Calculated properties

When HfCl4 adsorbed on a full inhibitor layer of octylphosphonic acid (bound by OctPO3H2 + OH* → PC8H17O3* + H* + H2O; 5.0 per nm²) on amorphous HfO2 with 6.7 OH per nm² (1.19 nm² cell, gas at 10 Pa) is calculated with transition-state theory on ωB97M-V//r²SCAN+rVV10 (remark: not checked against measurements; one patch of a glass that a learned potential made; the reference layer relaxed to a lower form; with estimated vibrations), the log10 of the equilibrium site occupancy (fraction of sites) by the intact molecule at 250 °C, neglecting reactions is -9.5.

We ran transition-state theory on rev-vdW-DF2//r²SCAN+rVV10 on the reaction Ru(tmm)(CO)3 → Ru(tmm)(CO)2* + CO* (Ru(tmm)(CO)3 = tricarbonyl(trimethylenemethane)ruthenium) at a full inhibitor layer of p-toluidine (bound by toluidine → C7H8N* + ½ H2; 5.6 per nm²), less one molecule per cell, on clean TiN(100) (1.78 nm² cell, gas at 10 Pa) (remark: not checked against measurements; from a constrained structure, not a true saddle; with estimated vibrations) and found that its log10 of the reaction probability per impingement at T = 250 °C is -51.7.

We ran r²SCAN+rVV10 on the reaction O-H* + HfCp(NMe2)3 → O-Hf(C5H5)(NMe2)2* + HNMe2 (HfCp(NMe2)3 = (cyclopentadienyl)tris(dimethylamido)hafnium) at a full inhibitor layer of (dimethylamino)dimethyl(octyl)silane (bound by SiMe2(nOct)(NMe2) + H* → SiC10H23* + C2H7N; 2.8 per nm²), less one molecule per cell, on amorphous SiO2 with 4.1 OH per nm² (1.45 nm² cell) (remark: an unconfirmed saddle; one patch of a glass that a learned potential made; the reference layer relaxed to a lower form; the slab has a lower form) and found that its transition-state Bader charge of the reacting O atom is -1.53 e, its transition-state Bader charge of the reacting H atom is 0.61 e, its transition-state Bader charge of the reacting Hf atom is 2.38 e and its transition-state Bader charge of the reacting N atom is -1.27 e.

When an inhibitor layer of (dimethylamino)dimethyl(3,3,3-trifluoropropyl)silane (bound by SiMe2(C2H4CF3)(NMe2) → SiC6H13NF3* + CH3*) on clean (110) surface of tungsten (1.48 nm² cell, 0.7 molecules per nm²) is calculated with r²SCAN+rVV10 (remark: this form may be reached only by further steps), the work function is 4.04 eV.

We ran transition-state theory on r²SCAN+rVV10 on the reaction [C4H6O]H* + RuO4 → [C4H6O]ORuO2(OH)* at a full inhibitor layer of butanal (bound by butanal → C4H7O* + ½ H2; 3.8 per nm²) on clean (0001) surface of ruthenium (1.57 nm² cell, gas at 10 Pa) (remark: not checked against measurements; its electronic state is in doubt; with estimated vibrations) and found that its log10 of the reaction probability per impingement at T = 250 °C is -0.1.

When the reaction [CHO2]* + Ru(tmm)(CO)3 → [CHO2]Ru(tmm)(CO)2* + CO (Ru(tmm)(CO)3 = tricarbonyl(trimethylenemethane)ruthenium) at a full inhibitor layer of HCOOH (bound by HCOOH → CHO2* + ½ H2; 6.7 per nm²) on clean (111) surface of copper (1.48 nm² cell) is calculated with optB88-vdW//r²SCAN+rVV10 (remark: not checked against measurements), the adsorbed-product state energy with respect to the isolated reactants is 0.45 eV and the net reaction energy with reactants and products at infinite separation is 0.70 eV.

When Mo(CO)6 adsorbed on NH2/H-terminated Si(100)-(2×1) (one of each per dimer, all NH2 on the same side of the dimer row) (1.18 nm² cell) is calculated with transition-state theory on ωB97M-V//r²SCAN+rVV10 (remark: not checked against measurements), the log10 of the rate coefficient for molecular desorption in s⁻¹ at 150 °C is 11.3, the log10 of the rate coefficient for molecular desorption in s⁻¹ at 250 °C is 12.4 and the log10 of the rate coefficient for molecular desorption in s⁻¹ at 350 °C is 13.1.